Calculated properties

Compound; Space group; System; Theory; Remark; Result
tetragonal Hf5In; P4/mmm, #123; substitutional zirconium impurity at the hafnium site (site 3 of 3), 1 out of 20; HSE06; -; density of states within about 0.4 eV of the Fermi level 0.761 states/eV per atom
tetragonal GaNiPd; P4/nmm, #129; substitutional germanium impurity at the gallium site, 1 out of 8; BEEF-vdW; -; density of states within about 0.4 eV of the Fermi level 0.649 states/eV per atom
tetragonal Al2Ni2Sc; P4/nmm, #129; substitutional tantalum impurity at the scandium site, 1 out of 8; HSE06; -; density of states within about 0.4 eV of the Fermi level 0.474 states/eV per atom
tetragonal Hf3N7Ti4; I4mm, #107; substitutional carbon impurity at the nitrogen site (site 1 of 7), 14.3% C-doped; r²SCAN; -; density of states within about 0.4 eV of the Fermi level 0.335 states/eV per atom
rhombohedral Al7Ti6; R-3m, #166; substitutional germanium impurity at the aluminum site (6-fold site), 1 out of 28; LDA; -; density of states within about 0.4 eV of the Fermi level 0.658 states/eV per atom
hexagonal AlBaGe; P63/mmc, #194; -; optB88-vdW; -; density of states within about 0.4 eV of the Fermi level 0.505 states/eV per atom
monoclinic Cu7Pt5; C2/m, #12; neutral oxygen interstitial, 36-atom supercell; PBEsol; -; density of states within about 0.4 eV of the Fermi level 0.694 states/eV per atom
tetragonal BaGa3Pt; I4mm, #107; -; HSE06; -; density of states within about 0.4 eV of the Fermi level 0.407 states/eV per atom
hexagonal Cu3MgNi2; P6/mmm, #191; substitutional zinc impurity at the magnesium site, 1 out of 6; HSE06; -; density of states within about 0.4 eV of the Fermi level 0.313 states/eV per atom
Cu3Au-type Pt3Ti; -; substitutional iron impurity at the platinum site, 1 out of 24; HSE03; -; "density of states within about 0.4 eV of the Fermi level 0.368 states/eV per atom; spin polarisation near the Fermi level -50.54 %; largest spin moment on one atom 3.088 μB"
orthorhombic Al7CuNiPt3; Amm2, #38; neutral nickel on the platinum site (next to 7 Al and 1 Ni), 24-atom supercell; r2SCAN+rVV10; -; density of states within about 0.4 eV of the Fermi level 0.368 states/eV per atom
orthorhombic Ag5Au6Cu; Immm, #71; -; SG4; -; density of states within about 0.4 eV of the Fermi level 0.274 states/eV per atom
trigonal Ba3FeO9Ta2; P-3m1, #164; -; PBEsol+SOC; -; "density of states within about 0.4 eV of the Fermi level 0.199 states/eV per atom; largest spin moment on one atom 3.624 μB; largest orbital moment on one atom, in size 0.115 μB"
D019 Ir3Mo; -; substitutional indium impurity at the molybdenum site, 16.7% In-doped; EV93; -; density of states within about 0.4 eV of the Fermi level 0.530 states/eV per atom
MgYCu; Pbcm; Au substituting for Mg, 1 in 8; r²SCAN; -; density of states within about 0.4 eV of the Fermi level 0.629 states/eV per atom
GaAl2N2P; P3m1; Mg substituting for Al (site 3 of 4), 1 in 16; r²SCAN; -; density of states within about 0.4 eV of the Fermi level 0.051 states/eV per atom
trigonal Au2In6Sn; P-3m1, #164; -; PBEsol; doubtful; density of states within about 0.4 eV of the Fermi level 0.323 states/eV per atom
Re2WNi12; I4/m; -; HSE06; -; "density of states within about 0.4 eV of the Fermi level 0.484 states/eV per atom; energy of mixing from ReNi4 and WNi4 in the I4/m structure -2.124 meV/atom"
tetragonal Nb2Rh9Zn; P4/mmm, #123; neutral missing rhodium atom (site 1 of 4), 48-atom supercell; PBEsol; -; density of states within about 0.4 eV of the Fermi level 0.884 states/eV per atom
cubic AlFeMnMo; F-43m, #216; -; HSE06; -; density of states within about 0.4 eV of the Fermi level 0.280 states/eV per atom
cubic V3W5; Im-3m, #229; -; AM05; -; density of states within about 0.4 eV of the Fermi level 0.657 states/eV per atom
BaAu; Pnma; Zn substituting for Au, 1 in 16; r2SCAN+SOC; -; density of states within about 0.4 eV of the Fermi level 0.654 states/eV per atom
rhombohedral C5HfTa2V2; R3m, #160; -; r2SCAN+SOC; -; density of states within about 0.4 eV of the Fermi level 0.355 states/eV per atom
BaAgHgGa3; P63/mmc; -; LDA (VWN); -; density of states within about 0.4 eV of the Fermi level 0.362 states/eV per atom
gupeiite (Fe3Si); -; substitutional chromium impurity at the silicon site, 1 out of 8; rev-vdW-DF2; doubtful; "density of states within about 0.4 eV of the Fermi level 0.932 states/eV per atom; spin polarisation near the Fermi level 4.40 %; net spin moment of the cell 39.59 μB; largest spin moment on one atom 2.539 μB"
tetragonal Bi2IrSc4; I4/mcm, #140; -; r2SCAN+rVV10+SOC; -; density of states within about 0.4 eV of the Fermi level 0.620 states/eV per atom
K2AuBr4; P4/mmm; Ca substituting for K, 1 in 8; HSE06; -; density of states within about 0.4 eV of the Fermi level 0.249 states/eV per atom
TaCoGe; P-43m; -; HSE06; doubtful: the average over energy may be far from the value at the Fermi level itself, and can even change the other way; density of states within about 0.4 eV of the Fermi level 0.310 states/eV per atom
monoclinic Cr2FeTe4; C2/m, #12; -; HSE06; -; "density of states within about 0.4 eV of the Fermi level 0.256 states/eV per atom; spin polarisation near the Fermi level 19.52 %; largest spin moment on one atom 3.352 μB"
monoclinic Ge4Ni7Pd; Pm, #6; -; HSE06; -; density of states within about 0.4 eV of the Fermi level 0.284 states/eV per atom
ScPd4ZnInGa; Immm; -; LDA; -; density of states within about 0.4 eV of the Fermi level 0.387 states/eV per atom
rhombohedral Ag2Ba4Ga; R-3m, #166; -; HSE06; -; density of states within about 0.4 eV of the Fermi level 0.656 states/eV per atom